When AgInSeS(010) [No. 9] is calculated with r2SCAN+rVV10, the surface energy is 0.5 J/m2.

We ran r2SCAN+rVV10 on TiSnS₃(001) [No. 62] and found that its surface energy is 0.3 J/m2.

We ran RPBE on YCo₃B₂(11-22) [No. 191] (spin-restricted) and found that its surface energy is 2.1 J/m2.

When inverse spinel magnesium indium oxide(110) [No. 74] is calculated with r2SCAN, the surface energy is 1.4 J/m2.

We ran PBEsol on Ca₂CrNbO₆(111) [No. 14] and found that its surface energy is 1.4 J/m2.

When MgCuZn(101) [No. 74] is calculated with r2SCAN, the surface energy is 1.4 J/m2.

When the (100) surface of KGd(CO3)2 [Pmc21] is calculated with r2SCAN, the surface energy is 0.6 J/m2.

We ran r2SCAN+rVV10 on Sc₃PdAl₃Ge₂(11-20) [No. 189] and found that its surface energy is 1.5 J/m2.

When the (110) surface of Ge3Se4 [P212121] is calculated with r2SCAN+rVV10, the surface energy is 0.3 J/m2.

When NaCl-type lanthanum monoselenide(100) is calculated with r2SCAN+rVV10, the surface energy is 0.7 J/m2.

We ran r2SCAN on Nb₅Si₄(100) [No. 92] and found that its surface energy is 2.1 J/m2.

We ran r2SCAN on the (0001) surface of V5P3N [P63/mcm] and found that its surface energy is 1.5 J/m2.

When half-Heusler MnAuSn(100) is calculated with r2SCAN, the surface energy is 1.0 J/m2.

We ran r2SCAN on Ba₈Sr₇CaTi₁₆O₄₈(110) [No. 107] and found that its surface energy is 1.1 J/m2.

We ran r2SCAN on NiRhSn₄(211) [No. 97] (spin-restricted) and found that its surface energy is 0.8 J/m2.

When the (105) surface of MgCrO4 [I41/a] (no spin) is calculated with r2SCAN (remark: perhaps lowered by a distortion), the surface energy is 0.3 J/m2.

We ran r2SCAN on the (10-10) surface of Cu5Al [P-62m] and found that its surface energy is 1.8 J/m2.

We ran r2SCAN on LiSrYS₃(301) [No. 62] and found that its surface energy is 0.7 J/m2.

We ran r2SCAN+rVV10 on the (100) surface of MgNiIr [Imma] and found that its surface energy is 2.2 J/m2.

When AgHg₂InTe₄(110) [No. 121] is calculated with r2SCAN, the surface energy is 0.2 J/m2.

When Rb₁₆SrHg₇F₃₂(100) [No. 123] is calculated with r2SCAN (remark: perhaps lowered by a distortion), the surface energy is 0.2 J/m2.

When Mg₃Hg₂Se₅(221) [No. 5] is calculated with r2SCAN+rVV10, the surface energy is 0.5 J/m2.

We ran r2SCAN+rVV10 on the (011) surface of Rb2SbBr5 [Pnma] (remark: perhaps lowered by a distortion) and found that its surface energy is 0.2 J/m2.

When alpha-tantalum hemicarbide(01-12) is calculated with PBEsol, the surface energy is 3.2 J/m2.